DFT results

Q: What does DFT-PBEsol give for the calcium niobium selenide CaNb$_{2}$Se$_{6}$ in C2/m?
A: The lowest optical phonon at the zone centre (negative if imaginary) is 26.57 cm⁻¹.

Q: What does DFT-PBEsol give for the scandium zinc selenide Sc$_{6}$ZnSe$_{2}$ in P$\bar{6}$2m?
A: The formation energy is -0.8 eV/atom.

Q: What does DFT-HSE06 give for the Nb-Mo-Ga compound NbMoGa$_{6}$ in P4/mmm (remark: without LO-TO splitting)?
A: The highest zone-center phonon frequency is 251 cm-1.

Task: estimate the DFT-HSE06 result for the Mn-Pt-Zn compound MnPt$_{4}$Zn in P4/mmm (remark: not the ground state).
Answer: formation energy -0.5 eV/atom

Task: estimate the DFT (LDA) result for the lithium hafnium iridium germanide LiHfIrGe in F$\bar{4}$3m.
Answer: lowest optical phonon at the zone centre (negative if imaginary) 171.1 cm⁻¹

Task: estimate the DFT-PBEsol result for the Hf-Fe-Co compound Hf$_{2}$FeCo in P4/mmm.
Answer: formation energy -0.4 eV/atom

Task: estimate the DFT-PBEsol result for Ga2B3N5 in Cm (+0.75% biaxial strain in the (010) plane).
Answer: volume 8 Å³/atom

Task: estimate the DFT-HSE06 result for K$_{6}$AsBi in P$\bar{6}$m2 (+0.5% biaxial strain in the (10-10) plane).
Answer: calculated band gap 0.5 eV

Task: estimate the HSE06+D3 result for NaNCO in Cmcm (at 8 GPa).
Answer: calculated band gap 6.2 eV

Task: estimate the vdW-DF-C09 result for Hf3Zr3PtSb2 in P-62m (remark: doubtful: it includes the strain energy of another functional's geometry).
Answer: formation energy -0.7 eV/atom

Task: estimate the DFT-HSE06 result for the ruthenium nickel palladium silicide Ru$_{2}$NiPdSi$_{2}$ in P4/mmm.
Answer: formation energy -0.4 eV/atom

Q: What does AM05 give for Fe$_{3}$AlSiGe in P4/mmm?
A: The density of states within about 0.4 eV of the Fermi level is 0.679 states/eV per atom.

Task: estimate the DFT-r2SCAN result for Ba3Ca3CdAu4 in Cm.
Answer: volume 32 Å³/atom

Experiment gives unstrained CoGe (Ni3Sn4 type, C2/m) a density of 8.24 g/cm³ (pycnometric).
Task: estimate the DFT-r2SCAN result for B20 cobalt monogermanide in P2$_{1}$3 (-1.2% biaxial strain in the (001) plane).
Answer: density 9.216 g/cm³, mean distance to the nearest neighbour 2.352 Å, shortest distance from Ge to its first shell of neighbours 2.352 Å, longest distance from Ge to its first shell of neighbours 2.841 Å and strain normal to the (001) plane 1.192 %

Task: estimate the DFT-HSE06 result for GeCu$_{2}$O$_{4}$ in C2/c (-0.5% biaxial strain in the (110) plane).
Answer: net magnetic moment 0.0 μB/atom

Task: estimate the DFT (LDA) result for the palladium silicide Pd$_{3}$Si$_{4}$ in R$\bar{3}$m (+2.4% biaxial strain in the (0001) plane).
Answer: density of states within about 0.2 eV of the Fermi level 0.333 states/eV per atom

Q: What does DFT-PBEsol give for ScCu4As2 in P42/mnm?
A: The density of states within about 0.4 eV of the Fermi level is 0.316 states/eV per atom.

Q: What does PBEsol+DMFT give for Fe (elemental iron) in Fm$\bar{3}$m (+3.6% shear strain between [001] and [110])?
A: The largest lasting moment of a d shell in the paramagnet is 0.597 μB, the largest instantaneous moment of a d shell is 1.908 μB and the mass enhancement of the quasiparticles is 1.873.

Q: What does optB88-vdW give for Ti$_{3}$S$_{5}$Se in R3?
A: The density of states within about 0.2 eV of the Fermi level is 0.148 states/eV per atom.

Q: What does optB86b-vdW give for the chromium nickel gallium sulfide Cr$_{4}$NiGaS$_{8}$ in F$\bar{4}$3m?
A: The net magnetic moment is 0.8 μB/atom.

Task: estimate the DFT-r2SCAN result for the scandium aluminum niobium oxide Sc$_{2}$AlNbO$_{7}$ in C2/m (C2/m order with 100% unlike pairs).
Answer: median energy of the optical transitions 8.512 eV and energy relative to the Cm order 8.360 meV/atom

Experimentally, ZnSe (zincblende, F-43m) has a formation enthalpy of -163.2 kJ/mol, or -0.8457 eV/atom (300 K).
Q: What does RPA@r2SCAN give for rock-salt zinc(II) selenide?
A: The formation energy is -0.6 eV/atom.

Task: estimate the DFT-r2SCAN result for the Ba-Mg-In compound BaMgIn$_{3}$ in I$\bar{4}$m2 (+1.5% uniaxial strain along [100], other dimensions held).
Answer: mean distance to the nearest neighbour 3.088 Å, shortest distance from In to its first shell of neighbours 2.884 Å and longest distance from In to its first shell of neighbours 2.990 Å

Q: What does OFR2 give for the Mn-Ni compound MnNi$_{7}$ in Fm$\bar{3}$m (at 4 GPa)?
A: The net magnetic moment is 1.0 μB/atom.